According to MS-B86bl, B substituting for C (site 2 of 2) in Ti4AgC3 [P63/mmc] (5.56% B) has an average DOS within approximately ±0.4 eV of the Fermi level of 0.442 states/eV per atom. According to r2SCAN+rVV10, a neutral Zr-on-Cu antisite in Zr3PdCu2Al3 [P31m] (27-atom cell) has an average DOS within approximately ±0.4 eV of the Fermi level of 0.571 states/eV per atom. At the N12 level, Ge substituting for Ga in Sc6Ga2N [Fm-3m] (1 in 8) shows an average DOS within approximately ±0.4 eV of the Fermi level of 0.873 states/eV per atom. At the DFT (LDA) level, a 2D form of RhGaSe$_3$ shows an ionisation energy of 5.7 eV. At the hybrid DFT (HSE06) level, MgSn$_3$PbSe$_5$ [Cm, no. 8] shows a formation energy of -0.6 eV atom⁻¹. At the DFT (r2SCAN) level, NaAg$_2$InCl$_6$ [R3, no. 146] shows a calculated widest gap in the density of states around E$_F$ of 2.454 eV and a calculated gap between the highest occupied and lowest unoccupied levels of 2.454 eV. At the SevenNet-0 (machine-learned potential) level, AlN [Fm-3m] shows a polycrystalline shear modulus in the Voigt-Reuss-Hill approximation of 150.2 GPa, an E$_{Hill}$ of 380.3 GPa, an elastic modulus C$_{11}$ of 341.9 GPa, an elastic modulus C$_{12}$ of 235.0 GPa, an elastic modulus C$_{44}$ of 290.5 GPa and a VRH Poisson's ratio of 0.266. Measurements on AlN (P63mc) find a shear modulus of 130 GPa and a Poisson's ratio of 0.25 (ceramic, 298 K). Measurements on AlN (phase not stated) find a Young's modulus of 310 GPa (ceramic, liquid-phase sintered). At the DFT-PBEsol level, the (11-20) face of Mg$_2$Pb$_2$SnS$_5$ [R3m, no. 160] (5.9 Å thick) shows a surface energy γ of 0.6 J/m2. According to hybrid DFT (HSE06), the (100) face of PtNi$_2$ [C2/m, no. 12] (11.6 Å thick) (remark: doubtful: the cells may be in different spin or electronic states, so their differences needn't come from the stated change) has an average DOS within approximately ±0.2 eV of the Fermi level of 0.232 states/eV per atom, a spin polarization near the Fermi level of -5.91 % and a maximum atom-resolved spin moment of 1.252 μ_B. According to hybrid DFT (HSE06), the (110) surface of NbN [I41md] (6.1 Å film) has an EA of 2.4 eV. According to hybrid DFT (HSE06), a neutral Sn vacancy (V$_\text{Sn}$) in Ca$_5$Au$_2$Sn [Fmmm, no. 69] (32-atom supercell, elemental reference states) (remark: doubtful: it includes the strain energy of another functional's geometry) has an E$_f$ of 2.3 eV. According to hybrid DFT (HSE06), the (010) surface of PdIrTe3 [Cmc21] (10.4 Å film) has a calculated electronic band gap of 0.0 eV. At the r2SCAN+D3(BJ)-ATM level, a neutral Te vacancy (V$_\text{Te}$) (site 2 of 2) in Hf$_5$S$_2$Se$_6$Te$_2$ [P3m1, no. 156] (periodic cell with 45 atoms) shows an average DOS within approximately ±0.4 eV of the Fermi level of 0.271 states/eV per atom. At the HSE12s level, the (100) face of LaRhGa [P4/nmm, no. 129] (4.3 Å thick) shows a calculated electronic band gap of 0.0 eV. According to DFT (r2SCAN), C substituting for O (3-fold site) in GdTaO4 [P2/c] (12.5% C) (remark: doubtful) has a calculated widest gap in the density of states around E$_F$ of 1.154 eV. At the MACE-MPA-0 (machine-learned potential) level, the (001) surface of RhGe [Pnma] (9.7 Å film) shows a surface energy γ of 1.4 J/m2. According to EAM (force field), Pd$_8$Ag$_5$Au [C2/m, no. 12] has a polycrystalline shear modulus in the Voigt-Reuss-Hill approximation of 40.12 GPa, an E$_{Hill}$ of 111.0 GPa, a maximum phonon frequency at Γ (simulation cell) of 200.9 cm^-1, an excess enthalpy over a mechanical mixture of Immm Pd$_4$Au$_3$ and Immm Pd$_4$Ag$_3$ of -2.176 meV/atom, a VRH Poisson's ratio of 0.383 and a v$_L$ (polycrystal) of 4.184 km/s. At the BEEF-vdW level, an Ag dopant on a Pd site (Ag$_\text{Pd}$) in Co$_5$Pd [P-3m1, no. 164] (25% Ag doping) shows an average DOS within approximately ±0.4 eV of the Fermi level of 0.998 states/eV per atom, a spin polarization near the Fermi level of -66.28 %, a net spin magnetization integrated over the cell of 33.76 μ_B and a maximum atom-resolved spin moment of 1.822 μ_B. At the r2SCAN+D3(BJ) level, a neutral Nb vacancy (14-fold site) in Ta4Nb3V [P4/mmm] (32-atom cell) shows an average DOS within approximately ±0.4 eV of the Fermi level of 1.315 states/eV per atom. At the DFT-PBEsol level, a Sc dopant on an In site (Sc$_\text{In}$) in antiperovskite Ni$_3$InN (substitution level 1/8) shows an average DOS within approximately ±0.4 eV of the Fermi level of 0.481 states/eV per atom. According to hybrid DFT (HSE06), the (100) face of LaCuAuGe$_2$ [I-4m2, no. 119] (4.3 Å thick) (remark: doubtful) has a WF of 4.0 eV. At the PET-OMat-S (machine-learned potential) level, V$_2$FeGa [Ama2, no. 40] shows a polycrystalline shear modulus in the Voigt-Reuss-Hill approximation of 81.56 GPa, an E$_{Hill}$ of 210.8 GPa, a VRH Poisson's ratio of 0.292, a v$_L$ (polycrystal) of 6.113 km/s, a polycrystalline transverse sound velocity of 3.311 km/s and a θ$_D$ from the mean sound velocity of 471.6 K. According to PBEsol+SOC, Ta$_2$NiS$_4$ [P-3m1, no. 164] has an average DOS within approximately ±0.2 eV of the Fermi level of 0.564 states/eV per atom, a maximum atom-resolved spin moment of 0.384 μ_B and a maximum on-site orbital magnetic moment (absolute value) of 0.038 μ_B. According to HSE12s, the (11-20) face of CoPd [P-6m2, no. 187] (4.0 Å thick) has a WF of 4.4 eV.